Simulation summary

At the r²SCAN+rVV10 level, Ar1 Br2 C1 Cr2 in P-3m1, No. 164 shows a largest atomic moment of 2.40 μB, a magnetisation of 0.00 T and a lead of parallel spins over the best other order of -350 meV per magnetic atom.

According to DFT (PBE), B1 La1 Ni1 in P213, No. 198 has a density of 7.12 g/cm³, an energy above competing phases of 120 meV/atom, a cohesive energy of 5.39 eV/atom and a states at Fermi level of 0.40 per eV per atom.

According to r2SCAN meta-GGA, Cr2 Lu1 Si2 in I4/mmm, No. 139 has a largest atomic moment of 2.73 μB, a magnetisation of 0.00 T, a size of the spin polarisation at Fermi level of 0.0 % and a lead of parallel spins over the best other order of -439 meV per magnetic atom.

At the r2SCAN meta-GGA level, GdRe2 in P63/mmc shows a density of 15.63 g/cm³, an energy above competing phases of -110 meV/atom, a cohesive energy of 6.49 eV/atom and a states at Fermi level of 0.78 per eV per atom.

According to r2SCAN meta-GGA, chalcopyrite CuAlS2 has an electron mass in the lightest direction of 0.34 mₑ, an electron mass in the heaviest direction of 0.66 mₑ, a density-of-states mass of the electrons of 0.52 mₑ, an electrons' distance to the next band at their edge of 0.02 eV, an electrons' least distance to the next band, among the states near their edge of 0.02 eV and a hole mass in the lightest direction of 1.19 mₑ. In experiments on it, the electron mass is 0.12 m_e (single crystal, exciton reflectivity analysis) and the hole mass is 1.1 m_e (single crystal, heavy holes, topmost valence band V1, from exciton translation mass 1.0-1.3, exciton reflectivity analysis).

According to r2SCAN meta-GGA, Al1 Ca3 in P63/mmc, No. 194 has a volume of 31.8 Å³ per atom.

According to r²SCAN+U fit to orders, Fe2 O5 V1 in C2/c, No. 15 (transition: Néel) has a mean-field Néel temperature by the fit to orders of 423 K, a Curie-Weiss temperature by the fit to orders of -189 K, a magnon bandwidth by the fit to orders of 59 meV and a magnon speed by the fit to orders of 15.1 km/s.

According to r²SCAN+U, K2V4O9 in I-4 has a calculated least direct gap of 1.98 eV.